hexagonal perovskite Ba5O15Ta4, +1.6% uniaxial deformation along [1-100] / hybrid DFT (HSE06) / average transverse strain -0.420 %
ordered Ga0.2Al0.8N [I4/m, tetragonal], +1.5% uniaxial deformation along [001] / DFT (r2SCAN) / average transverse strain -0.422 %
MgNaAgSnS4 [I-4], +1.6% uniaxial strain along [001] / DFT (r2SCAN) / average transverse strain -0.657 %
MgCd2S3 [I-4m2], +0.5% uniaxial strain along [001] / DFT (r2SCAN) / average transverse strain -0.208 %
Al3As2P [P3m1, trigonal], +2% uniaxial deformation along [1-100] / DFT (r2SCAN) / average transverse strain -0.472 %
BeTe2Zn [P-4m2, tetragonal], +0.75% uniaxial deformation along [001] / DFT (r2SCAN) / average transverse strain -0.240 %
CoGeTa [P4/nmm, tetragonal], +0.75% uniaxial deformation along [001] / DFT (r2SCAN) / average transverse strain -0.253 %
Ga2AsSb [P3m1], +1.2% uniaxial strain along [11-20] / DFT (r2SCAN) / average transverse strain -0.293 %
Ba2AuCu [R3m], -2.4% uniaxial strain along [1-100] / DFT (r2SCAN) / average transverse strain 0.766 %
Se6SnTiZr [P3m1, trigonal], +1% uniaxial deformation along [0001] / HSE06+D3 / average transverse strain -0.027 %
SnSi7 [P3m1], -2.4% uniaxial strain along [1-100] / DFT (r2SCAN) / average transverse strain 0.533 %
2H-tungsten(IV) sulfide [P6_3/mmc, hexagonal], -3% uniaxial deformation along [1-100] / r2SCAN+D3(BJ) / average transverse strain 0.575 %
Al4InP4Sb [R3m, rhombohedral], -3% uniaxial deformation along [11-20] / DFT (r2SCAN) / average transverse strain 0.726 %
AuCuLu10 [I4/mmm, tetragonal], -1.2% uniaxial deformation along [001] / DFT (r2SCAN) / average transverse strain 0.337 %
Zn2GeSiN4 [I-42m], -3% uniaxial strain along [001] / DFT (r2SCAN) / average transverse strain 1.011 %
Fe2Ga2S5 [P-3m1], +1.2% uniaxial strain along [11-20] / r2SCAN+rVV10 (remark: not the ground state) / average transverse strain -0.141 %
Mg2N2Sr [P-3m1, trigonal], +1.5% uniaxial deformation along [1-100] / DFT (r2SCAN) / average transverse strain -0.310 %
Al2As3In2Sb [R3m, rhombohedral], +1% uniaxial deformation along [1-100] / DFT (r2SCAN) / average transverse strain -0.253 %
SiC (carborundum) [P-6m2, hexagonal], -1% uniaxial deformation along [11-20] / r2SCAN+rVV10 / average transverse strain 0.178 %
La3MgY2 [P4/mmm, tetragonal], +0.75% uniaxial deformation along [110] / DFT (PBEsol) / average transverse strain -0.250 %
ZnCrF6 [R-3], -2.4% uniaxial strain along [0001] / hybrid DFT (HSE06) / average transverse strain 1.193 %
Rh9Ta2Zr [P-3m1, trigonal], -1% uniaxial deformation along [11-20] / DFT (r2SCAN) / average transverse strain 0.249 %
D019 WCo3 [P63/mmc], -1% uniaxial strain along [0001] / DFT (r2SCAN) / average transverse strain 0.182 %
ferroelectric lithium metaniobate [R3c, rhombohedral], +1.2% uniaxial deformation along [0001] / DFT (r2SCAN) / average transverse strain -0.291 %
HfSe6Sn2 [R-3, rhombohedral], +3.6% uniaxial deformation along [11-20] / r2SCAN+D3(BJ) / average transverse strain -0.978 %
ordered Sc0.75In0.25N [I4/mmm, tetragonal], +1% uniaxial deformation along [001] / DFT (r2SCAN) / average transverse strain -0.249 %
hexagonal palladium monotelluride, -0.75% uniaxial deformation along [0001] / DFT (r2SCAN) / average transverse strain 0.242 %
Co3IrNb4 [I4/mmm, tetragonal], -1.5% uniaxial deformation along [110] / DFT (r2SCAN) / average transverse strain 0.671 %
Ni3C [R-3c], +1% uniaxial strain along [11-20] / DFT (r2SCAN) / average transverse strain -0.376 %
As2Bi4Se3 [P-3m1, trigonal], -1% uniaxial deformation along [1-100] / HSE06+D3 / average transverse strain 0.303 %
ZnO [P42/mnm], +0.8% uniaxial strain along [001] / DFT (r2SCAN) / average transverse strain -0.361 %
In4Ga3P3As4 [R3m], +1.5% uniaxial strain along [0001] / DFT (r2SCAN) / average transverse strain -0.315 %